Simulation summary

We ran r²SCAN on interstitial silicon in titanium arsenide (TiAs) [No. 194] and found that its volume change on inserting one Si atom is 11.9 Å3 and its change in total magnetic moment of the cell on adding one Si atom is 0.00 μB.

When interstitial silicon in Y$_{4}$C$_{7}$ [No. 14] is calculated with r²SCAN, the volume change on inserting one Si atom is 11.5 Å3 and the change in total magnetic moment of the cell on adding one Si atom is 0.00 μB.

We ran r²SCAN on interstitial silicon in Zr$_{2}$BN [No. 63] (remark: with one B atom pushed out of its site) and found that its volume change on inserting one Si atom is 17.5 Å3.

We ran r²SCAN on interstitial Si in Cr5N6 [P63/mcm] and found that its volume change on inserting one Si atom is 13.4 Å3 and its change in total magnetic moment of the cell on adding one Si atom is 4 μB.

When interstitial silicon in trinickel boride (Ni$_{3}$B) [No. 62] is calculated with r²SCAN (remark: with one B atom pushed out of its site), the volume change on inserting one Si atom is 14.8 Å3.

We ran r²SCAN on interstitial silicon in Cs$_{2}$K$_{2}$TeO$_{5}$ [No. 136] and found that its volume change on inserting one Si atom is 52.3 Å3 and its change in total magnetic moment of the cell on adding one Si atom is 0.00 μB.

We ran r²SCAN+rVV10 on interstitial silicon in Ag$_{2}$CuSbTe$_{4}$ [No. 121] and found that its volume change on inserting one Si atom is -4.6 Å3 and its change in total magnetic moment of the cell on adding one Si atom is 0.00 μB.

We ran r²SCAN on interstitial silicon in CoGa$_{2}$Al$_{6}$ [No. 189] and found that its volume change on inserting one Si atom is 23.4 Å3 and its change in total magnetic moment of the cell on adding one Si atom is 0.00 μB.

When interstitial silicon in orthorhombic indium molybdate is calculated with r²SCAN, the volume change on inserting one Si atom is -46.5 Å3 and the change in total magnetic moment of the cell on adding one Si atom is 2 μB.

We ran r²SCAN+U on interstitial silicon in La$_{9}$Ni$_{5}$O$_{19}$ [No. 42] (remark: with one Ni atom pushed out of its site) and found that its volume change on inserting one Si atom is 8.4 Å3.

We ran r²SCAN on interstitial Si in Gd2Mo3O12 [P-421m] (remark: with one Mo atom pushed out of its site) and found that its volume change on inserting one Si atom is -24.6 Å3.

When a silicon interstitial in Hf$_{4}$SiN$_{3}$ [No. 194] is calculated with r²SCAN, the volume change on inserting one Si atom is 11.2 Å3 and the change in total magnetic moment of the cell on adding one Si atom is 0.00 μB.